Relaxed structures from a DFT study of Re on Ir's site at the 1/2⟨110⟩ edge dislocation in Ir (Fm-3m)

They can include metastable forms and reference structures, such as a clean host or a free molecule. Learned potentials proposed many of the starting structures, and made any amorphous part.

The defect in the perfect supercell (Ir287Re), relaxed in PBEsol with the first 48 atoms held:
288
Lattice="21.6691 0 0 10.8345 19.9043 0 0 0 9.383" pbc="T T T"
Ir 5.417 6.635 0
Ir 8.126 6.635 0
Ir 10.835 6.635 0
Ir 13.543 6.635 0
Ir 9.48 2.212 0.782
Ir 17.606 8.846 0.782
Ir 20.315 8.846 0.782
Ir 23.023 8.846 0.782
Ir 20.315 15.481 0.782
Ir 8.126 4.423 1.564
Ir 10.835 4.423 1.564
Ir 18.96 11.058 1.564
Ir 21.669 11.058 1.564
Ir 9.48 0 2.346
Ir 6.772 6.635 2.346
Ir 9.48 6.635 2.346
Ir 12.189 6.635 2.346
Ir 20.315 13.27 2.346
Ir 16.252 8.846 3.128
Ir 18.96 8.846 3.128
Ir 21.669 8.846 3.128
Ir 24.378 8.846 3.128
Ir 9.48 4.423 3.91
Ir 20.315 11.058 3.91
Ir 5.417 6.635 4.692
Ir 8.126 6.635 4.692
Ir 10.835 6.635 4.692
Ir 13.543 6.635 4.692
Ir 9.48 2.212 5.473
Ir 17.606 8.846 5.473
Ir 20.315 8.846 5.473
Ir 23.023 8.846 5.473
Ir 20.315 15.481 5.473
Ir 8.126 4.423 6.255
Ir 10.835 4.423 6.255
Ir 18.96 11.058 6.255
Ir 21.669 11.058 6.255
Ir 9.48 0 7.037
Ir 6.772 6.635 7.037
Ir 9.48 6.635 7.037
Ir 12.189 6.635 7.037
Ir 20.315 13.27 7.037
Ir 16.252 8.846 7.819
Ir 18.96 8.846 7.819
Ir 21.669 8.846 7.819
Ir 24.378 8.846 7.819
Ir 9.48 4.423 8.601
Ir 20.315 11.058 8.601
Ir 2.706 0 0
Ir 5.417 0 0
Ir 8.127 0.001 0
Ir 10.834 0 0
Ir 13.543 0.001 0
Ir 16.255 -0.001 0
Ir 16.252 6.636 0
Ir 18.961 6.635 0
Ir 21.668 6.635 0.001
Ir 24.378 6.635 0
Ir 8.127 13.272 -0.001
Ir 10.833 13.272 0
Ir 13.542 13.271 -0.001
Ir 16.252 13.27 -0.001
Ir 18.961 13.27 0
Ir 21.669 13.269 0
Ir 24.378 13.269 -0.001
Ir 27.088 13.27 -0.001
Ir 1.362 2.224 0.785
Ir 4.064 2.212 0.782
Ir 6.772 2.212 0.782
Ir 12.188 2.212 0.782
Ir 14.896 2.211 0.782
Ir 17.599 2.224 0.785
Ir 20.315 2.209 0.78
Ir 6.771 8.845 0.782
Ir 9.48 8.847 0.781
Ir 12.189 8.846 0.782
Ir 14.897 8.846 0.782
Ir 25.732 8.846 0.782
Ir 9.48 15.496 0.772
Ir 12.191 15.479 0.783
Ir 14.897 15.482 0.78
Ir 17.606 15.481 0.782
Ir 23.023 15.481 0.781
Ir 25.733 15.482 0.78
Ir 28.438 15.479 0.784
Ir 10.824 17.693 1.548
Ir 29.804 17.693 1.548
Ir 2.71 4.425 1.565
Ir 5.418 4.423 1.564
Ir 13.542 4.423 1.564
Ir 16.25 4.425 1.565
Ir 18.961 4.424 1.563
Ir 21.668 4.424 1.563
Ir 8.126 11.058 1.564
Ir 10.835 11.058 1.564
Ir 13.543 11.058 1.564
Ir 16.252 11.058 1.563
Ir 24.377 11.057 1.563
Ir 27.086 11.058 1.563
Ir 13.541 17.694 1.561
Ir 16.253 17.692 1.565
Ir 18.961 17.693 1.564
Ir 21.669 17.693 1.564
Ir 24.376 17.693 1.565
Ir 27.087 17.693 1.56
Ir 1.352 -0.001 2.343
Ir 4.061 -0.001 2.345
Ir 6.772 0 2.346
Ir 12.188 0 2.346
Ir 14.899 -0.001 2.345
Ir 17.608 -0.001 2.343
Ir 4.062 6.633 2.346
Ir 14.899 6.633 2.346
Ir 17.606 6.636 2.346
Ir 20.315 6.634 2.348
Ir 23.023 6.636 2.346
Ir 12.187 13.271 2.346
Ir 14.898 13.269 2.345
Ir 17.606 13.27 2.346
Ir 23.024 13.27 2.345
Ir 25.731 13.269 2.345
Ir 28.442 13.271 2.345
Ir 20.314 0.001 2.351
Ir 9.48 13.258 2.355
Ir 2.709 2.211 3.128
Ir 5.417 2.211 3.128
Ir 8.126 2.211 3.127
Ir 10.834 2.212 3.128
Ir 13.543 2.211 3.128
Ir 16.251 2.211 3.128
Ir 18.96 2.21 3.125
Ir 21.669 2.21 3.125
Ir 5.418 8.847 3.127
Ir 8.126 8.846 3.127
Ir 10.835 8.846 3.128
Ir 13.543 8.846 3.127
Ir 10.834 15.485 3.127
Ir 13.542 15.482 3.127
Ir 16.252 15.482 3.128
Ir 18.96 15.481 3.127
Ir 21.669 15.481 3.127
Ir 24.378 15.481 3.128
Ir 27.087 15.482 3.127
Ir 29.796 15.484 3.127
Ir 4.063 4.423 3.911
Ir 6.772 4.423 3.91
Ir 12.189 4.423 3.91
Ir 14.897 4.423 3.91
Ir 17.606 4.422 3.909
Ir 20.315 4.424 3.908
Ir 23.023 4.422 3.909
Ir 6.772 11.059 3.91
Ir 9.48 11.057 3.911
Ir 12.189 11.059 3.91
Ir 14.898 11.058 3.909
Ir 17.606 11.058 3.909
Ir 23.023 11.058 3.909
Ir 25.732 11.058 3.909
Ir 12.203 17.692 3.91
Ir 14.9 17.693 3.91
Ir 17.609 17.693 3.91
Ir 20.315 17.693 3.91
Ir 23.021 17.693 3.909
Ir 25.73 17.692 3.909
Ir 28.426 17.693 3.909
Ir 31.149 17.693 3.91
Ir 2.708 -0.001 4.692
Ir 5.417 0 4.691
Ir 8.126 0 4.692
Ir 10.835 0 4.692
Ir 13.543 -0.001 4.691
Ir 16.253 -0.001 4.692
Ir 16.252 6.635 4.692
Ir 18.96 6.635 4.692
Ir 21.669 6.635 4.692
Ir 24.377 6.635 4.692
Ir 8.126 13.271 4.694
Ir 10.835 13.271 4.694
Ir 13.544 13.27 4.691
Ir 16.252 13.27 4.691
Ir 18.961 13.27 4.691
Ir 21.669 13.27 4.692
Ir 24.378 13.27 4.691
Ir 27.086 13.27 4.691
Ir 10.833 19.901 4.692
Ir 29.796 19.901 4.692
Ir 1.353 2.21 5.474
Ir 4.064 2.212 5.474
Ir 6.771 2.212 5.474
Ir 12.189 2.211 5.473
Ir 14.897 2.212 5.474
Ir 17.608 2.21 5.473
Ir 20.315 2.223 5.465
Ir 6.772 8.845 5.473
Ir 9.48 8.848 5.471
Ir 12.189 8.846 5.473
Ir 14.897 8.848 5.474
Ir 25.733 8.848 5.474
Ir 9.481 15.48 5.468
Ir 12.187 15.482 5.476
Ir 14.896 15.482 5.474
Ir 17.607 15.481 5.473
Ir 23.023 15.481 5.473
Ir 25.734 15.482 5.474
Ir 28.442 15.482 5.476
Ir 2.709 4.423 6.256
Ir 5.418 4.424 6.256
Ir 13.543 4.423 6.256
Ir 16.252 4.423 6.255
Ir 18.96 4.423 6.255
Ir 21.669 4.423 6.255
Ir 8.127 11.057 6.256
Ir 10.834 11.057 6.256
Ir 13.545 11.056 6.255
Ir 16.253 11.058 6.255
Ir 24.377 11.058 6.255
Ir 27.085 11.056 6.255
Ir 10.825 17.693 6.271
Ir 13.542 17.692 6.259
Ir 16.253 17.693 6.254
Ir 18.961 17.693 6.255
Ir 21.669 17.693 6.255
Ir 24.377 17.693 6.254
Ir 27.088 17.692 6.258
Ir 29.805 17.692 6.271
Ir 1.357 0.002 7.035
Ir 4.062 -0.001 7.039
Ir 6.772 0 7.038
Ir 12.188 0 7.037
Ir 14.898 -0.001 7.039
Ir 17.604 0.002 7.036
Ir 4.063 6.635 7.037
Ir 14.898 6.635 7.037
Ir 17.606 6.635 7.037
Ir 20.315 6.635 7.038
Ir 23.023 6.636 7.037
Ir 9.48 13.272 7.039
Ir 12.197 13.257 7.034
Ir 14.899 13.27 7.037
Ir 17.607 13.269 7.037
Ir 23.023 13.269 7.037
Ir 25.731 13.27 7.037
Ir 28.433 13.257 7.034
Ir 31.149 19.889 7.047
Ir 2.707 2.211 7.82
Ir 5.418 2.212 7.82
Ir 8.126 2.212 7.819
Ir 10.834 2.212 7.819
Ir 13.543 2.211 7.82
Ir 16.253 2.21 7.82
Ir 18.962 2.209 7.819
Ir 21.668 2.209 7.82
Ir 5.418 8.846 7.819
Ir 8.127 8.846 7.819
Ir 10.834 8.847 7.819
Ir 13.543 8.845 7.819
Ir 10.826 15.496 7.824
Ir 13.54 15.482 7.819
Ir 16.252 15.48 7.819
Ir 18.961 15.481 7.819
Ir 21.668 15.481 7.819
Ir 24.378 15.481 7.819
Ir 27.089 15.481 7.819
Ir 29.804 15.496 7.824
Ir 4.063 4.423 8.601
Ir 6.772 4.423 8.601
Ir 12.188 4.423 8.601
Ir 14.898 4.423 8.601
Ir 17.606 4.424 8.6
Ir 20.315 4.42 8.6
Ir 23.023 4.424 8.6
Ir 6.772 11.057 8.602
Ir 9.48 11.061 8.602
Ir 12.189 11.057 8.602
Ir 14.897 11.058 8.601
Ir 17.607 11.058 8.601
Ir 23.023 11.058 8.601
Ir 25.732 11.058 8.601
Ir 12.17 17.693 8.601
Ir 14.909 17.693 8.601
Ir 17.607 17.692 8.601
Ir 20.315 17.693 8.601
Ir 23.023 17.693 8.601
Ir 25.721 17.693 8.601
Ir 28.459 17.693 8.601
Re 31.149 17.693 8.601
Ir 10.825 19.89 9.378
Ir 29.804 19.89 9.378
